Computed values

Within r2SCAN+rVV10 shifted to the HSE06 gap, Cs₄Hg₃Cl₁₀ (cesium mercury chloride) in I4/mmm is found to have a static index of refraction (electronic only) of 1.91, an optical permittivity ε_opt of 3.64, an index of refraction at 589 nm of 2.01, a Δn (long-wavelength limit) of 0.002, an optical anisotropy Δn (589 nm) of 0.012 and a direct absorption edge (α = 1 μm⁻¹) of 2.51 eV. Within r2SCAN+U, NiAu₂ScO₆ (nickel gold scandium oxide) in C2/c is found to have a Ni–O nearest-neighbor distance of 1.93 Å, an Au–O nearest-neighbor distance of 1.97 Å and a Sc–O nearest-neighbor distance of 2.03 Å. Within HSE06, UZrSe4 in C2/m is found to have a theoretical smallest direct gap of 1.45 eV. Mn2PtS6 in C2/m was studied in r2SCAN+rVV10, where its second-order elastic constant C46 equals 23.2 GPa. Within r2SCAN, YNi₄Pt intermetallic in F-43m is found to have a first-neighbor distance r(Ni–Ni) of 2.39 Å, a Ni–Pt nearest-neighbor distance of 2.85 Å and an Y–Ni nearest-neighbor distance of 2.85 Å. Within r2SCAN, CaPt₃O₆ (calcium platinum oxide) in Cmmm is found to have a second-order elastic constant C11 of 363 GPa, a second-order elastic constant C12 of 181 GPa, a second-order elastic constant C13 of 120 GPa, a second-order elastic constant C22 of 330 GPa, a second-order elastic constant C23 of 138 GPa and a second-order elastic constant C33 of 310 GPa. Within r2SCAN, Ti₄AsN₃ in P6₃/mmc is found to have an electronic density of states at the Fermi level N(EF) of 0.31 per eV per atom. Within r2SCAN, LaGaIrO6 in P-31c is found to have a second-order elastic constant C11 of 245 GPa, a second-order elastic constant C12 of 132 GPa, a second-order elastic constant C13 of 103 GPa, a second-order elastic constant C33 of 175 GPa, a second-order elastic constant C44 of 54.8 GPa and a second-order elastic constant C15 of 23.2 GPa. Rb2TcBrCl5 in I4mm was studied in r2SCAN+rVV10, where its volume equals 28 Å³ per atom. Within HSE06, Y2GeS in I41/amd is found to have a theoretical VBM–CBM gap of 0.0 eV. Within r2SCAN, MgSc6S8 in Fm-3m (remark: metallic, and in good metals electrons carry most of the heat) is found to have a bulk-to-shear modulus ratio of 1.48, a longitudinal speed of sound of 7.38 km/s, a vt of 4.40 km/s, an average sound velocity of 4.87 km/s, a Debye temp. of 546 K and an amorphous limit of the lattice thermal conductivity of 1.3 W/(m·K). Within r2SCAN+U, LaCeTi₂O₆ (lanthanum cerium titanium oxide) in Pmn2₁ is found to have a Ce 4f PDOS per atom integrated over occupied states of 1.2, a normalized first moment of the occupied Ce 4f projected density of states about the VBM of -0.77 eV, a Ti 3d PDOS per atom integrated over occupied states of 2.1, a normalized first moment of the occupied Ti 3d projected density of states about the VBM of -3.82 eV, an O 2p PDOS per atom integrated over occupied states of 4.9 and a normalized first moment of the occupied O 2p projected density of states about the VBM of -5.02 eV. Within r2SCAN, NbCuGe (niobium copper germanide) in I4/mmm is found to have a Nb 4d PDOS at EF (states/eV/Nb atom) of 0.47, a Cu 3d PDOS at EF (states/eV/Cu atom) of 0.049, a Ge 4s PDOS at EF (states/eV/Ge atom) of 0.014 and a Ge 4p PDOS at EF (states/eV/Ge atom) of 0.11. Within r2SCAN+U, KU₂P₃O₁₂ in R-3c is found to have a mean Bader atomic volume of potassium of 21.9 Å3, a mean Bader atomic volume of uranium of 17.6 Å3, a mean Bader atomic volume of phosphorus of 2.8 Å3 and a mean Bader atomic volume of oxygen of 18.2 Å3. Within r2SCAN+rVV10, PaPoO in P4/nmm is found to have a density of states at the Fermi level with spin-orbit coupling of 0.74 per eV per atom. Within r2SCAN, RbLiTlF₅ (rubidium lithium thallium fluoride) in C2/c is found to have a mean Bader atomic volume of rubidium of 26.4 Å3, a mean Bader atomic volume of lithium of 3.2 Å3, a mean Bader atomic volume of thallium of 15.1 Å3 and a mean Bader atomic volume of fluorine of 18.0 Å3. Within r2SCAN, Y5PtAu4 in P4/mmm is found to have an unscreened plasma energy of the conduction electrons of 5.18 eV, an unscreened plasma energy (minimum over polarisation directions) of 4.64 eV, a lowest plasmon energy ħω_pl of 11.32 eV, a Q_LSP (−ε′/ε″) at 633 nm of 0.71, a total solar absorptance of an opaque surface of 37 % and a luminous transmittance of a 10 nm thick film of 56 %. HfAg₄Zn₅ intermetallic in P4/mmm was studied in r2SCAN (remark: metallic, and in good metals electrons carry most of the heat), where its bulk-to-shear modulus ratio equals 3.06, its longitudinal speed of sound equals 4.01 km/s, its vt equals 1.92 km/s, its average sound velocity equals 2.16 km/s, its Debye temp. equals 255 K and its amorphous limit of the lattice thermal conductivity equals 0.69 W/(m·K). barium trisulfide in Aea2 was studied in r2SCAN+rVV10, where its second-order elastic constant C44 equals 1.6 GPa, its second-order elastic constant C55 equals 5.4 GPa and its second-order elastic constant C66 equals 16.1 GPa. Within r2SCAN, Mg₃Pt₂Ge₃ (magnesium platinum germanide) in Cmcm is found to have a reflectance trough wavelength of 480 nm and a R at the reflectance dip of 48 %. Within r2SCAN+rVV10, Cs2BiCuBr6 in Fm-3m is found to have a mean Bader atomic volume of cesium of 38.6 Å3, a mean Bader atomic volume of bismuth of 22.0 Å3, a mean Bader atomic volume of copper of 12.6 Å3 and a mean Bader atomic volume of bromine of 36.1 Å3. Within r2SCAN+rVV10, RbLaIn₂Cl₆ (rubidium lanthanum indium chloride) in R3 is found to have a CBM effective mass of 14.00 m_0. NaTlFe₂Cl₈ (sodium thallium iron chloride) in C2/m was studied in r2SCAN+U+rVV10, where its electron density-of-states effective mass equals 23 m_0, its effective density of states in the conduction band at 300 K equals 2.8e+21 cm⁻³, its E(next same-spin CB) − E(lowest CB) equals 0.00 eV, its hole effective mass equals 10 m_0, its valence-band density-of-states effective mass equals 9.7 m_0 and its Nv at 300 K equals 7.5e+20 cm⁻³. Fr2EuH4 in I4/mmm was studied in r2SCAN+rVV10, where its magnetization M equals 0.0 μB per atom.